Task: estimate the RPBE on rescaled PBEsol geometries result for the step running along the [3-31] direction on the (110) facet of WSi2 (C11b structure, unreconstructed, one layer high) (remark: the same calculation in r2SCAN+rVV10 missed its lab check).
Answer: isolated-ledge energy per unit length extrapolated from vicinal surfaces with 3.4–10.2 Å wide terraces 95.2 meV/Å